Simulation summary

compound  symmetry  case  theory  remark  net magnetic moment [μB/atom]  measured
ZrTaFe2  P4/mmm  cell parameters taken from ZrTaRu2  DFT (r2SCAN)  -  0.50  -
NbAl2Mn3  P4/mmm  -  DFT (PBEsol)  -  0.62  -
Hf4CoAg  P4/mmm  -  rMS-RPBEl  -  0.16  -
V3MoSe2Te6  P3m1  -  rVV10  -  0.25  -
TiIrCoAl  F-43m  at 16 GPa  hybrid DFT (HSE06)  -  0.25  -
Co2CuAl  Fmmm  -  OFR2  -  0.62  -
Ti2VW  Fm-3m  -  optPBE-vdW  -  0.62  -
NiMn  R-3m  -  DFT (PBEsol)  -  0.14  -
L12 MnNi3  Pm-3m  -1% [110] uniaxial strain  TPSS  -  1.27  unstrained MnNi3 (Cu3Au type, Pm-3m): saturation moment per atom = 1.1 μB (0 K, ordered state)
Ni3TeO6-type ScSbMn2O6  -  -  HISS  not the ground state  1.00  -
MnRu2As  Fm-3m  -  DFT (PBEsol)  -  0.98  -
Zr2CrPt  Cmmm  -  DFT (r2SCAN)  -  0.16  -